Calculated properties

Crystal; Case; Method; Remark; Thermochemical threshold Eth(0 K) [eV]
the gas-phase dissociative electron attachment e⁻ + InCl2(PH3) → InCl(PH3)⁻ + Cl; -; ωB97M-V//ωB97X-D3(BJ); not checked against measurements; 1.76
gas-phase dissociative electron attachment e⁻ + AlCl(OiPr) → AlCl⁻ + OiPr; -; ωB97M-V//ωB97X-D3(BJ); not checked against measurements; 2.65
gas-phase dissociative electron attachment e⁻ + Ru(CO)3(tBu-dad) → Ru(CO)2(tBu-dad)⁻ + CO; tBu-dad: 1,4-di-tert-butyl-1,4-diazabutadiene; B2GP-PLYP-D3(BJ)//ωB97X-D3(BJ); "not checked against measurements; spin-contaminated"; -0.63
dissociative attachment of a free electron to SiCl₂(NH₂) (gas phase, products SiCl(NH₂)⁻ and Cl); -; B2GP-PLYP-D3(BJ)//ωB97X-D3(BJ); not checked against measurements; 2.55